compound & functional & shortest bond from adsorbate N to surface Ir [Å] & shortest bond from adsorbate O to surface Ir [Å] & N-N bond length within the adsorbate [Å] & N-O bond length within the adsorbate [Å] \\
\hline
Ir(111) with adsorbed N$_{2}$O & rev-vdW-DF2 & 1.98 & 2.05 & 1.20 & 1.35 \\